Ag2Cu7 [R-3] was studied in PET-OMat-S (machine-learned potential), where its C44 equals 32.50 GPa, its polycrystalline Poisson's ratio ν (Hill average) equals 0.376, its speed of sound (longitudinal, polycrystalline) equals 4.301 km/s, its isotropic aggregate V_S equals 1.921 km/s and its Debye temperature Θ_D from the average sound velocity equals 272.8 K. VRh8 [I4/mmm] was studied in PET-OMAD-S (machine-learned potential), where its C44 equals 201.7 GPa, its polycrystalline Poisson's ratio ν (Hill average) equals 0.248, its speed of sound (longitudinal, polycrystalline) equals 6.390 km/s, its isotropic aggregate V_S equals 3.700 km/s and its Debye temperature Θ_D from the average sound velocity equals 515.4 K. Ca2Pb3As3O12Br [P63/m] was studied in MACE-MPA-0 (machine-learned potential), where its C44 equals 23.71 GPa, its highest Γ-point phonon frequency of the simulation cell equals 846.7 1/cm, its polycrystalline Poisson's ratio ν (Hill average) equals 0.303, its speed of sound (longitudinal, polycrystalline) equals 4.000 km/s, its isotropic aggregate V_S equals 2.125 km/s and its Debye temperature Θ_D from the average sound velocity equals 279.0 K. Within PET-OMat-S (machine-learned potential), Co5Pd2Ni [R3m] is found to have a C44 of 73.29 GPa and a polycrystalline Poisson's ratio ν (Hill average) of 0.296. Within PET-OMAD-S (machine-learned potential), CaMgYZn [P4mm] is found to have a C44 of 33.94 GPa, a polycrystalline Poisson's ratio ν (Hill average) of 0.259, a speed of sound (longitudinal, polycrystalline) of 4.340 km/s, an isotropic aggregate V_S of 2.476 km/s and a Debye temperature Θ_D from the average sound velocity of 279.1 K. Within PET-OMat-S (machine-learned potential), RuAgCu2 [P3m1] is found to have a C44 of 39.75 GPa, a polycrystalline Poisson's ratio ν (Hill average) of 0.347, a speed of sound (longitudinal, polycrystalline) of 4.747 km/s, an isotropic aggregate V_S of 2.298 km/s and a Debye temperature Θ_D from the average sound velocity of 319.7 K. Within EAM (force field), Pt2NiCuAl6 [P3m1] is found to have a C44 of 20.11 GPa, a polycrystalline Poisson's ratio ν (Hill average) of 0.435, a speed of sound (longitudinal, polycrystalline) of 3.803 km/s, an isotropic aggregate V_S of 1.285 km/s and a Debye temperature Θ_D from the average sound velocity of 173.3 K. Within PET-OMAD-S (machine-learned potential), Y3RuIn3Ge2 [P-62m] is found to have a C44 of 65.06 GPa, a polycrystalline Poisson's ratio ν (Hill average) of 0.268, a speed of sound (longitudinal, polycrystalline) of 4.454 km/s, an isotropic aggregate V_S of 2.507 km/s and a Debye temperature Θ_D from the average sound velocity of 298.8 K. BaTa2O6 [P-31m] was studied in MACE-MPA-0+D3(BJ) (machine-learned potential), where its C44 equals 34.48 GPa, its polycrystalline Poisson's ratio ν (Hill average) equals 0.306, its speed of sound (longitudinal, polycrystalline) equals 4.561 km/s, its isotropic aggregate V_S equals 2.410 km/s and its Debye temperature Θ_D from the average sound velocity equals 320.1 K. NbMo8 [I4/mmm] was studied in PET-OMAD-S (machine-learned potential), where its C44 equals 69.65 GPa, its polycrystalline Poisson's ratio ν (Hill average) equals 0.342, its speed of sound (longitudinal, polycrystalline) equals 5.961 km/s, its isotropic aggregate V_S equals 2.924 km/s and its Debye temperature Θ_D from the average sound velocity equals 391.7 K. Within SevenNet-0 (machine-learned potential), RhPt3Pd3 [R-3] is found to have a C44 of 47.22 GPa, a polycrystalline Poisson's ratio ν (Hill average) of 0.374, a speed of sound (longitudinal, polycrystalline) of 4.197 km/s, an isotropic aggregate V_S of 1.885 km/s and a Debye temperature Θ_D from the average sound velocity of 254.5 K. Within MACE-MPA-0 (machine-learned potential), ScIn2Ga3N6 [P3m1] is found to have a C44 of 39.88 GPa and a polycrystalline Poisson's ratio ν (Hill average) of 0.303. SrRh2O6 [P-31m] was studied in MACE-MPA-0 (machine-learned potential), where its C44 equals 22.97 GPa, its highest Γ-point phonon frequency of the simulation cell equals 572.1 1/cm, its polycrystalline Poisson's ratio ν (Hill average) equals 0.330, its speed of sound (longitudinal, polycrystalline) equals 4.960 km/s, its isotropic aggregate V_S equals 2.498 km/s and its Debye temperature Θ_D from the average sound velocity equals 343.0 K. Ti4AgZn [P4/mmm] was studied in PET-OMat-S (machine-learned potential), where its C44 equals 79.66 GPa, its polycrystalline Poisson's ratio ν (Hill average) equals 0.297, its speed of sound (longitudinal, polycrystalline) equals 5.318 km/s, its isotropic aggregate V_S equals 2.857 km/s and its Debye temperature Θ_D from the average sound velocity equals 370.6 K. Within PBEsol, TiCoPtAl [I-4m2] is found to have a C44 of 91.52 GPa, a polycrystalline Poisson's ratio ν (Hill average) of 0.330, a speed of sound (longitudinal, polycrystalline) of 5.529 km/s, an isotropic aggregate V_S of 2.787 km/s and a Debye temperature Θ_D from the average sound velocity of 391.8 K. Ni3InAl2 [P4/mmm] was studied in PET-OMat-S (machine-learned potential), where its C44 equals 80.07 GPa, its polycrystalline Poisson's ratio ν (Hill average) equals 0.303, its speed of sound (longitudinal, polycrystalline) equals 5.537 km/s, its isotropic aggregate V_S equals 2.942 km/s and its Debye temperature Θ_D from the average sound velocity equals 414.2 K. Zr4FeAg [P4/mcc] was studied in PET-OMat-S (machine-learned potential), where its C44 equals 30.45 GPa, its polycrystalline Poisson's ratio ν (Hill average) equals 0.380, its speed of sound (longitudinal, polycrystalline) equals 4.251 km/s, its isotropic aggregate V_S equals 1.867 km/s and its Debye temperature Θ_D from the average sound velocity equals 230.4 K. SrMgPd2Ga [I-4m2] was studied in PET-OMat-S (machine-learned potential), where its C44 equals 23.90 GPa, its polycrystalline Poisson's ratio ν (Hill average) equals 0.366, its speed of sound (longitudinal, polycrystalline) equals 3.717 km/s, its isotropic aggregate V_S equals 1.710 km/s and its Debye temperature Θ_D from the average sound velocity equals 206.3 K. Within PBEsol, ordered BaAgAs0.5Sb0.5 [P-6m2] is found to have a C44 of 27.37 GPa, a polycrystalline Poisson's ratio ν (Hill average) of 0.248, a speed of sound (longitudinal, polycrystalline) of 3.615 km/s, an isotropic aggregate V_S of 2.093 km/s and a Debye temperature Θ_D from the average sound velocity of 226.2 K. Within PET-OMAD-S (machine-learned potential), Y2SbTe [P4/mmm] is found to have a C44 of 15.48 GPa, a polycrystalline Poisson's ratio ν (Hill average) of 0.291, a speed of sound (longitudinal, polycrystalline) of 4.088 km/s, an isotropic aggregate V_S of 2.218 km/s and a Debye temperature Θ_D from the average sound velocity of 242.2 K. Within HSE06, BaMgO2 [P3_121] is found to have a C44 of 45.80 GPa, a polycrystalline Poisson's ratio ν (Hill average) of 0.285, a speed of sound (longitudinal, polycrystalline) of 5.500 km/s, an isotropic aggregate V_S of 3.016 km/s and a Debye temperature Θ_D from the average sound velocity of 390.1 K. CoMgIn3 [Pm-3m] was studied in PBEsol, where its C44 equals 0.99 GPa and its polycrystalline Poisson's ratio ν (Hill average) equals 0.384. Within PET-MAD-S 1.6 (machine-learned potential), MgSn4Te5 [R-3m] is found to have a C44 of 32.29 GPa, a polycrystalline Poisson's ratio ν (Hill average) of 0.268, a speed of sound (longitudinal, polycrystalline) of 3.355 km/s, an isotropic aggregate V_S of 1.891 km/s and a Debye temperature Θ_D from the average sound velocity of 198.6 K. Within PET-OMat-S (machine-learned potential), Co2Ni2Cu [P-3m1] is found to have a C44 of 71.64 GPa, a polycrystalline Poisson's ratio ν (Hill average) of 0.287, a speed of sound (longitudinal, polycrystalline) of 5.640 km/s, an isotropic aggregate V_S of 3.084 km/s and a Debye temperature Θ_D from the average sound velocity of 460.9 K. Within PET-OMat-S (machine-learned potential), ordered Hf0.5Ti1.5Mn [P4/mmm] is found to have a C44 of 24.92 GPa, a polycrystalline Poisson's ratio ν (Hill average) of 0.366, a speed of sound (longitudinal, polycrystalline) of 4.720 km/s, an isotropic aggregate V_S of 2.170 km/s and a Debye temperature Θ_D from the average sound velocity of 292.6 K. CsRb2Ag3As2 [R-3m] was studied in r²SCAN, where its C44 equals 13.43 GPa, its enthalpy of mixing ΔH_mix from the R-3m end members Cs3Ag3As2 and Rb3Ag3As2 equals -14.68 meV per atom, its polycrystalline Poisson's ratio ν (Hill average) equals 0.296, its speed of sound (longitudinal, polycrystalline) equals 2.706 km/s, its isotropic aggregate V_S equals 1.457 km/s and its Debye temperature Θ_D from the average sound velocity equals 154.4 K. Within PET-OMAD-S (machine-learned potential), Ta3Mo5 [I4mm] is found to have a C44 of 64.73 GPa, a polycrystalline Poisson's ratio ν (Hill average) of 0.349, a speed of sound (longitudinal, polycrystalline) of 5.005 km/s, an isotropic aggregate V_S of 2.408 km/s and a Debye temperature Θ_D from the average sound velocity of 319.1 K. Ti5Co4Cu [P4/mmm] was studied in EAM (force field), where its C44 equals 86.86 GPa, its polycrystalline Poisson's ratio ν (Hill average) equals 0.385, its speed of sound (longitudinal, polycrystalline) equals 5.165 km/s, its isotropic aggregate V_S equals 2.232 km/s and its Debye temperature Θ_D from the average sound velocity equals 309.3 K. ScFeSi [P4/nmm] was studied in PET-OMat-S (machine-learned potential), where its C44 equals 43.07 GPa, its polycrystalline Poisson's ratio ν (Hill average) equals 0.283, its speed of sound (longitudinal, polycrystalline) equals 6.317 km/s, its isotropic aggregate V_S equals 3.475 km/s and its Debye temperature Θ_D from the average sound velocity equals 461.0 K. Within PBEsol, Cd2HgSe2Te [P3m1] is found to have a C44 of 12.51 GPa, a polycrystalline Poisson's ratio ν (Hill average) of 0.364, a speed of sound (longitudinal, polycrystalline) of 3.202 km/s, an isotropic aggregate V_S of 1.481 km/s and a Debye temperature Θ_D from the average sound velocity of 159.4 K. Mg2Al2Se3Te2 [P-3m1] was studied in MACE-MPA-0+D3(BJ) (machine-learned potential), where its C44 equals 10.19 GPa and its polycrystalline Poisson's ratio ν (Hill average) equals 0.286. Fr3Ag3Sb2 [R-3m] was studied in HSE06, where its C44 equals 6.72 GPa, its polycrystalline Poisson's ratio ν (Hill average) equals 0.344, its speed of sound (longitudinal, polycrystalline) equals 1.868 km/s, its isotropic aggregate V_S equals 0.911 km/s and its Debye temperature Θ_D from the average sound velocity equals 88.87 K.